First-principles data

C on As's site with added H near the interface of Al2O3 on As-terminated In0.5Ga0.5As(001), top interface Al$_{2}$O$_{3}$/In$_{0.5}$Ga$_{0.5}$As(001) with As termination, no. 1, 3.8 Å on the In$_{0.5}$Ga$_{0.5}$As side
functional: r2SCAN
remark: one site in one model; one charge is only metastable; the same calculation in HSE06 missed its lab check
defect transition level (0/-1) above E$_{V}$ of In$_{0.5}$Ga$_{0.5}$As: 0.87 eV
defect transition level (0/-2) above E$_{V}$ of In$_{0.5}$Ga$_{0.5}$As: 0.78 eV
defect transition level (-1/-2) above E$_{V}$ of In$_{0.5}$Ga$_{0.5}$As: 0.69 eV